HSE06-D3(BJ) on r2SCAN+rVV10 geometries predicts that a SnS2-supported SnSSe layer (S-Sn-Se upward) in AbC CaB registry (stacking sequence read from the bottom up, capital letters denote anions, lattice-matched by strain) (remark: not checked against measurements) has a dipole potential step (upper vacuum relative to lower vacuum) of 317.0 mV. optB88-vdW//rev-vdW-DF2 predicts that atomic H adsorbed on Ir(100) (remark: the same calculation in rev-vdW-DF2 missed its lab check) has an E_form (ref. H2(g)) of -0.60 eV. rev-vdW-DF2 predicts that adsorbed AlH2(N(CH3)3) on RuAl(110) with Al/Ru termination has a sum of net atomic Bader charges over the adsorbate of 0.95 e, a work function shift on adsorption at 1 adsorbate per 1.01 nm² of -2.21 eV and a highest adsorbate normal-mode frequency (harmonic approximation) of 3045 cm^-1. harmonic transition-state theory on RPBE//rev-vdW-DF2 predicts that the dissociation of adsorbed CH3OH into adsorbed CH2OH and H on (CH3)3CN-precovered Mo(110) (2.9 (CH3)3CN per nm²) (1.75 nm² surface supercell) has a log10 of the backward rate constant in site⁻¹ s⁻¹ at 300 °C and unit coverages of 1.2 and a base-10 logarithm of the reaction probability per incident gas molecule at 300 °C, if not blocked by the layer of -16.2. rev-vdW-DF2 predicts that cyclo[CH2CH2CHCHCH2CHCHCH](ads) → cyclo[CH2CH2CHCHCHCHCHCH](ads) + H(ads) on Al/Cu-terminated CuAl(001) (η2 phase, axes b < c < a) has a C-H bond length in the transition state (breaking bond) of 1.54 Å, a TS imaginary mode frequency with a frozen slab (absolute value) of 574 cm^-1, a transition-state net Bader charge of the adsorbate of -1.20 e and a zero-point vibrational energy correction to the forward reaction barrier of -0.15 eV. HSE06-D3(BJ)//r2SCAN+rVV10 predicts that the reaction O-H* + O-Ta(NMe2)4* → (O)2Ta(NMe2)3* + HNMe2 (later ligand exchange; following O-H* + Ta(NMe2)5 → O-Ta(NMe2)4* + HNMe2; the grafted Ta is bonded to one O of the surface) on a-SiO2 surface, OH coverage 4.1 nm⁻² (surface cell area 1.45 nm²) (remark: r2SCAN+rVV10 missed its lab check on barriers; one patch of a glass that a learned potential made; the saddle may be that of another motion) has a barrier height of 0.36 eV, a reverse reaction barrier relative to the adsorbed product state of 1.05 eV and an overall energy barrier including desorption (largest rise from any state to a later one) of 0.80 eV. r2SCAN gives the (B_Si + Mg_Si) complex in 4H-carborundum (4H polytype, charge 0, C1 symmetry, local vibrational mode: the highest of 3, mostly of atoms other than the defect's B, in a phonon gap) (remark: its lab check passed, but had no case like this; the ground state's spin is unsure) an isotopic shift Δν in the harmonic approximation (¹⁰B relative to ¹¹B at the B atom of the defect) of 2.9 cm^-1. ωB97M-V//ωB97X-D3(BJ) gives the gas-phase abstraction Cu(Me-amd) + NH2 → Cu(CH3NC(CH3)NCH2) + NH3 (Me-amd: N,N'-dimethylacetamidinate) (remark: this method missed its lab check on transition metals' reaction enthalpies) an enthalpy of reaction at 298 K of -112.0 kJ mol⁻¹, a reaction Gibbs free energy (T = 100 °C, p = 1 bar) of -107.8 kJ mol⁻¹, a reaction Gibbs free energy (T = 200 °C, p = 1 bar) of -107.1 kJ mol⁻¹, a reaction Gibbs free energy (T = 300 °C, p = 1 bar) of -106.3 kJ mol⁻¹ and a reaction Gibbs free energy (T = 400 °C, p = 1 bar) of -105.7 kJ mol⁻¹. r2SCAN gives an O atom (bonded to 4 In at 2.22 to 2.32 Å) in a-In2O3 (undefected host, quenched structure no. 5) (remark: such values missed their lab check; a learned potential made the glass; the sign means little, as η is near 1) a ¹⁷O quadrupolar coupling constant C_Q of 2.15 MHz and an asymmetry η_Q of the quadrupole coupling tensor of 0.90. r2SCAN on HSE06 geometries gives a K_Ga center in monoclinic gallium sesquioxide (charge +1, spin 3/2, on the Ga site with 4 O at a mean 1.84 Å, about C1 symmetry, nucleus: O with 3 Ga at 1.86 to 2.05 Å, 5.41 Å from the atom with the most spin) (remark: a lower, rearranged state exists) a quadrupolar coupling constant χ of oxygen-17 of 1.46 MHz and a Voronoi spin population of the atom of 0.233 electrons. DD-PBE0 on HSE06 geometries predicts that Na on Al's site in wurtzite AlN (P63mc) (charge -1, spin 1/2, about Cs symmetry, nucleus: Na with 4 N at 2.17 to 2.22 Å, part of the defect, 2.22 Å from the atom with the most spin) (remark: the isotropic part lacks core polarization) has a ²³Na Fermi contact term of -8.99 MHz and a ²³Na dipolar hyperfine coupling T (A∥ = a_iso + 2T) of 12.5 MHz. PBEsol gives C diffusion along the coincidence interface of Mo(110) with bcc Ta(110) (near-coincidence match 9:8, rotated through 19.5°, Ta layer strained in plane by 1.1% and 1.1%) (remark: the same calculation in r2SCAN missed its lab check; an idealized interface; metastable, as the host can rebuild around the defect; the defect probably lies lower away from the interface; an atom of the conductor has entered the other material) a total activation energy for diffusion along [-111] of 1.30 eV, a total activation energy for diffusion along [1-12] of 1.30 eV, an activation energy difference relative to bulk diffusion, along the easiest direction of -0.04 eV and a Q_gb,min − Q_bulk + E_seg of -1.17 eV. r2SCAN gives the (La_Zr + P_Si) complex in zircon-type ZrSiO4 (charge 0, C2v symmetry, atom: the defect's P, with 4 O as neighbours) a largest eigenvalue of the on-site force-constant matrix (all other atoms held fixed) of 73.3 eV/Å², an on-site force constant along the intermediate principal axis (all other atoms fixed) of 63.8 eV/Å² and an on-site force constant along the softest direction (all other atoms fixed) of 55.6 eV/Å². HSE06 + one-dimensional multiphonon theory predicts that the (Ca_Hf + F_i) complex in monoclinic hafnium(IV) oxide (overall spin moment 1 μB when the defect charge is -2, 0 μB when it is -3, metastable arrangement when it is -3) (remark: one charge is never the lowest (negative U); other routes probably dominate; such values missed their lab check badly, and real capture can be far faster) has a σ_n (direct multiphonon, 300 K, q = -2) of 2.8e-24 cm², a σ_n (direct multiphonon, 450 K, q = -2) of 5.6e-23 cm², an electron capture coefficient C_n at 300 K by direct multiphonon capture, initial charge state -2 of 2.6e-17 cm³/s and an apparent activation energy for thermally activated electron capture, from σ_n(T) near 300 K, capture at charge -2 of 0.20 eV. r2SCAN with HSE06 band edges predicts that a Cr_Mg center in MgZnO2 (Pmc2_1) (chemically ordered alloy) (remark: less sure for a partly filled d or f shell; the host's gap may be too narrow; this method missed its lab check) has a (+2/+1) CTL above the VBM of 2.16 eV, a (+2/+1) CTL below the CBM of 1.70 eV, a (+1/0) CTL above the VBM of 3.50 eV and a donor ionization energy (+1/0) of 0.36 eV. r2SCAN+rVV10 predicts that the reaction Cu* + HCl(g) + pyridine(g) → Cu vacancy holding 1 H + CuCl(py)(g) (py = pyridine) at a top Cu atom (originally bonded to 1 O) on Cu2O(111) at zero adsorbate coverage (surface unit cell of 1.24 nm²) (remark: not checked against measurements; its electronic state is in doubt) has an energy of the overall reaction per atom removed of -0.62 eV.